Calculated properties

| Crystal | Space group | Theory | Result |
|---|---|---|---|
| Cs2RuO4 | Pnma | r2SCAN | crystal elongation from the Wulff construction 1.045; flatness of the equilibrium crystal habit 1.1; area-averaged γ of the equilibrium crystal shape (ECS) 0.23 J/m²; formation energy of a 5-nanometer particle -1.459 eV per atom |
| ordered ScSe0.75S0.25 | Cmmm | r2SCAN | crystal elongation from the Wulff construction 1.01; flatness of the equilibrium crystal habit 1.01; percentage of total facet area from the dominant form in the equilibrium morphology 67 %; area-averaged γ of the equilibrium crystal shape (ECS) 0.541 J/m²; formation energy of a 5-nanometer particle -1.792 eV per atom; Wulff shape sphericity Ψ 0.81 |